Calculated properties

| compound | symmetry | system | theory | remark | result |
|---|---|---|---|---|---|
| Ba4Ge3N8Si | P-4, no. 81 | - | r²SCAN50 | - | strong-absorption onset (α = 10 μm⁻¹) 6.947 eV; R at 589 nm 12.28 %; real refractive index (589 nm) 2.079; optical extinction coefficient at a wavelength of 589 nm 0.000; real refractive index (193 nm) 2.546; optical extinction coefficient at a wavelength of 193 nm 0.000 |
| Al3Co2 | I4/mmm, no. 139 | (001) surface, t_film = 14.1 Å | HISS | doubtful: it includes the strain energy of another functional's geometry | surface energy 1.30 J/m² |
| Nb3S6Sn | P6_322, no. 182 | neutral interstitial niobium, cell size N_atoms = 40 | GFN1-xTB (tight binding) | - | N(E) within ~0.4 eV of EF 0.744 states/eV per atom |
| Ag2BrCl | I-42d, no. 122 | (110) surface, t_film = 10.6 Å | r²SCAN | - | valence band maximum below the vacuum level 6.57 eV |
| CdS2Zn | Pmm2, no. 25 | neutral cadmium vacancy defect (site 1 of 2), cell size N_atoms = 24 | rMS-RPBEl | doubtful: the moment doesn't fit the electron count, so bands are partly filled on this k-mesh | total magnetization of the cell 1.554 μ_B; maximum spin magnetic moment on a single atom 0.213 μ_B |
| Br5CdCs3 | I4/mcm, no. 140 | aluminum dopant on a cadmium site, 1 of 4 replaced | HISS | - | calculated largest spacing between adjacent energy levels near the Fermi level 3.728 eV; calculated energy separation between the highest filled and lowest empty states 0.953 eV; total magnetization of the cell 1 μ_B; maximum spin magnetic moment on a single atom 0.381 μ_B |
| CaS5Sn2 | P-1, no. 2 | - | PET-MAD-S 1.6 (machine-learned potential) | - | ΔEf -0.92 eV per atom |
| ZrAuIn | - | (10-10) film, about 12 Å thick (on the ordered crystal's own axes) | LDA | - | N(E) within ~0.2 eV of EF 0.832 states/eV per atom |
| In2TeSe | P-3m1 | - | HSE06+D3(BJ) | - | calculated Eg^dir 0.918 eV |
| Ag2BaBi2 | P4/nmm, no. 129 | (100) surface, t_film = 4.9 Å | optB88-vdW | - | electron work function 3.53 eV |
| Ti2Ir2NiCuAl2 | P-4m2 | - | r²SCAN+rVV10 | - | N(E) within ~0.4 eV of EF 0.664 states/eV per atom |
| NbTaW6 | Imm2, no. 44 | (010) surface, t_film = 11.2 Å | OFR2 | doubtful: it includes the strain energy of another functional's geometry | surface energy 3.29 J/m² |
| TiNb2Si6 | C222 | (001) surface, 6.6 Å film | HSE06 | - | calculated band-gap energy 0.00 eV |
| CoNi3Al4 | Pmmm | Li substituting for Ni (site 2 of 2), 1 in 12 | HSE03 | - | spin polarisation of the electronic states near the Fermi level -9.17 %; maximum spin magnetic moment on a single atom 1.487 μ_B |
| Sb2ScY | P-3m1, no. 164 | (11-20) surface, t_film = 12.6 Å | LDA | - | electron work function 4.18 eV |
| Br4HgTl2 | C2/m, no. 12 | (001) surface, t_film = 22.2 Å | HSE06 | - | calculated band-gap energy 3.05 eV |
| Al2Co3Cu | P3m1, no. 156 | (11-20) surface, t_film = 6.5 Å | r²SCAN | doubtful | electron work function 4.48 eV |
| Br3Ca2CdSb | P4/mmm, no. 123 | - | PBEsol | - | average volume per atom 30.6 Å3/atom |
| SrV2O6 (strontium metavanadate) | C2/c, no. 15 | (001) surface, t_film = 5.6 Å | vdW-DF2 | - | valence band maximum below the vacuum level 8.43 eV |
| Cu5La | F-43m, no. 216 | neutral hydrogen interstitial, 24-atom supercell, La-rich conditions | PBEsol | - | formation energy E_f -0.16 eV |
| SnSiGe2 | P3m1 | Sb substituting for Si (next to 1 Ge and 3 Si), 1 in 8 | PBEsol | - | N(E) within ~0.4 eV of EF 0.245 states/eV per atom |
| LiNaTe | P-62m, no. 189 | bismuth dopant on a tellurium site (next to 6 Li and 3 Na), 1 of 9 replaced | N12 | doubtful | total magnetization of the cell 0.407 μ_B; maximum spin magnetic moment on a single atom 0.109 μ_B |
| CoHf2Ni6 | C2/m, no. 12 | - | optPBE-vdW | - | N(E) within ~0.2 eV of EF 1.011 states/eV per atom; spin polarisation of the electronic states near the Fermi level -11.75 %; maximum spin magnetic moment on a single atom 0.331 μ_B |
| AlAs2In2N | I-4m2, no. 119 | (100) surface, t_film = 5.9 Å | HSE06 | - | CBM depth below vacuum 4.37 eV |